compound  case  method  remark  apparent activation energy relative to the separated neutral dangling bond and gas-phase H2 [eV]  formation energy of the final state from the neutral dangling bond and gas-phase H2 [eV]  reaction energy ΔEr with non-interacting reactants and non-interacting products [eV]
C DB backed by three Si atoms near the interface of SiO2 with the polar faces of 4H-SiC, interface model 3  0.7 Å into the 4H-SiC from interface 2, the C face, (000-1), of 4H-SiC against SiO2, total charge 0, reaction: C• + H2 → C-H + H  RPBE  one path at one site in one model; the same calculation in HSE06 missed its lab check  0.66  0.58  0.29